MnCo in P-6m2 | GGA-PBEsol | formation energy from the elements 0.0 eV per atom
PdSb2 (palladium diantimonide) in Pa-3, (001) surface plane, 6.5 Å thick | GGA-PBEsol | theoretical energy gap 0.0 eV; vs expt.: bulk PdSb2 (Pa-3): band gap = 0 eV (a metal, no gap)
FeB-type YNi(001) surface, 5.4 Å thick | GGA-PBEsol | γ_surf 1.4 J m-2
AuAl(001) surface in Pnma, 12.5 Å thick | LDA | work function 4.5 eV
alpha-molybdenum trioxide | r²SCAN+rVV10 | effective mass of electrons 1.01 mₑ
InGaAl2N4(010) surface in Cm, 4.8 Å thick | PBE0@PBE | theoretical energy gap 2.9 eV
B2 WMo in Pm-3m, (110) surface, 4.5 Å film | GGA-PBE | γ_surf 2.9 J m-2
VWSi4 in Cmmm, (010) surface, 7.8 Å film | PBE+rVV10L | electronic density of states near the Fermi level (within about 0.2 eV) 0.638 states/eV per atom